DFT results

We ran LDA on monoclinic ordered Cs0.75Rb1.25O (Cm) and found that its formation energy is -1.13 eV/atom.
We ran PW91 on monoclinic NiPdIr2Si2Ge2 (Pm) (remark: doubtful: it includes the strain energy of another functional's geometry) and found that its formation energy is -0.42 eV/atom.